Calculations on Hf2ZrO6 in P-3m1 (at 10 GPa) with GGA-PBEsol yield a cell length a of 3.529 angstrom, a lattice constant c of 8.645 angstrom, a volumetric mass density of 9.691 g/cc, a mean nearest-neighbour distance of 2.157 angstrom, a minimum first-shell distance around Zr of 2.164 angstrom and a longest Zr–neighbour distance in the first coordination sphere of 2.172 angstrom. Calculations on Ba2TiTaO6 in P4/mmm, No. 123 (+0.5% biaxial strain in the (001) plane) with GGA-PBEsol yield a cell length a of 4.053 angstrom, a lattice constant c of 8.048 angstrom, a volumetric mass density of 7.529 g/cc, a mean nearest-neighbour distance of 2.169 angstrom, a minimum first-shell distance around Ta of 1.998 angstrom and a longest Ta–neighbour distance in the first coordination sphere of 2.027 angstrom. With GGA-PBEsol, we obtain for zirconium mononitride in P63/mmc, No. 194 a cell length a of 3.165 angstrom, a lattice constant c of 5.441 angstrom, a volumetric mass density of 7.404 g/cc and a mean nearest-neighbour distance of 2.278 angstrom. In the lab, ZrN (cubic, Fm-3m) shows a density of 7.09 g/cm³ (298 K). With GGA-PBEsol, we obtain for BaSrTi2O6 in I4mm a cell length a of 5.564 angstrom, a lattice constant c of 7.961 angstrom, a volumetric mass density of 5.614 g/cc, a mean nearest-neighbour distance of 2.082 angstrom, a minimum first-shell distance around Ba of 2.760 angstrom and a longest Ba–neighbour distance in the first coordination sphere of 2.837 angstrom. With GGA-PBEsol, we obtain for GaAl2BN4 in P3m1, No. 156 (at 6 GPa) a cell length a of 2.986 angstrom, a lattice constant c of 9.692 angstrom, a volumetric mass density of 4.228 g/cc, a mean nearest-neighbour distance of 1.758 angstrom, a minimum first-shell distance around Ga of 1.878 angstrom and a longest Ga–neighbour distance in the first coordination sphere of 1.916 angstrom. Calculations on Ta2VN3 in P-6, No. 174 with DFT-LDA yield a cell length a of 5.057 angstrom, a lattice constant c of 2.801 angstrom, a volumetric mass density of 12.17 g/cc, a mean nearest-neighbour distance of 2.037 angstrom, a minimum first-shell distance around V of 2.060 angstrom and a longest V–neighbour distance in the first coordination sphere of 2.060 angstrom. With GGA-PBE, we obtain for Zr2HF in P-4m2, No. 115 (at 6 GPa) a cell length a of 3.199 angstrom, a volumetric mass density of 6.032 g/cc and a mean nearest-neighbour distance of 2.042 angstrom. Calculations on Ni9Ga3C in P4/mmm, No. 123 (-1.5% biaxial strain in the (001) plane) with GGA-PBE yield a cell length a of 3.667 angstrom, a lattice constant c of 10.81 angstrom, a volumetric mass density of 8.559 g/cc, a mean nearest-neighbour distance of 2.244 angstrom, a minimum first-shell distance around Ni of 1.833 angstrom and a longest Ni–neighbour distance in the first coordination sphere of 2.593 angstrom.